Calculated properties

GaAl<sub>4</sub>As<sub>5</sub> in I-4; PBE+D3 (remark: doubtful); average electron effective mass: 0.33 m0
PtPdGe<sub>2</sub>(100) in Pmn2<sub>1</sub>, 9.1 Å slab; PET-OMat-S (machine-learned potential); surface formation energy: 1.00 J/m2